Calculated properties

According to transition-state theory on rev-vdW-DF2//r2SCAN+rVV10, Hf(NO3)4 adsorbed on a full inhibitor layer of butanethiol (bound by BuSH + OH* → C4H9S* + H2O; 3.3 per nm²), less one molecule per cell, on amorphous HfO2 with 6.7 OH/nm² (1.19 nm² supercell, gas pressure 10 Pa) (remark: not checked against measurements; one patch of a glass that a learned potential made; with estimated vibrations) has a log₁₀ of the equilibrium fractional surface coverage of the undissociated molecule at 250 °C, reactions excluded of -2.1.

At the r2SCAN+rVV10 level, the reaction Mo(cht)(CO)3 → Mo(cht)(CO)2* + CO* (and then CO leaves to the gas; Mo(cht)(CO)3 = tricarbonyl(cycloheptatriene)molybdenum) at a full inhibitor layer of pyridine (bound by pyridine → C5H4N* + ½ H2; 4.5 per nm²), less one molecule per cell, on clean TiN(100) (1.78 nm² of surface per supercell) (remark: a spectator ligand has slipped on or left its metal; an unconfirmed saddle) shows a transition-state Mo–C distance (reacting atoms) of 2.73 Å and a transition-state C–Ti distance (reacting atoms) of 4.11 Å.

According to transition-state theory on ωB97M-V//r2SCAN+rVV10, the reaction Ru(tmm)(CO)3 → Ru(tmm)(CO)2* + CO (Ru(tmm)(CO)3 = tricarbonyl(trimethylenemethane)ruthenium) at a full inhibitor layer of (dimethylamino)dimethyl(3,3,3-trifluoropropyl)silane (bound by SiMe2(C2H4CF3)(NMe2) + H* → SiC5H10F3* + C2H7N; 2.1 per nm²), less one molecule per cell, on amorphous SiO2 with 4.1 OH per nm² (1.45 nm² cell, gas at 10 Pa) (remark: not checked against measurements; one patch of a glass that a learned potential made; the slab has a lower form; with estimated vibrations) has a base-10 logarithm of the per-site net rate in s⁻¹ at 150 °C, assuming no competing reactions of -13.0, a base-10 logarithm of the per-site net rate in s⁻¹ at 250 °C, assuming no competing reactions of -10.9 and a base-10 logarithm of the per-site net rate in s⁻¹ at 350 °C, assuming no competing reactions of -9.4.

At the r2SCAN+rVV10 level, the reaction [C9H15N2]* + HfCl4 → Cl* + [C9H15N2]HfCl3* at a full inhibitor layer of 1,3-diisopropylimidazol-2-ylidene (bound by IiPr → C9H15N2* + ½ H2; 1.9 per nm²) on bare (0001) face of ruthenium (1.57 nm² of surface per supercell) (remark: not checked against measurements) shows an apparent barrier (transition state vs. separated reactants) of 1.36 eV, an activation energy from the adsorbed state of 1.85 eV and an energy change of reaction from isolated reactants to adsorbed products of -0.20 eV.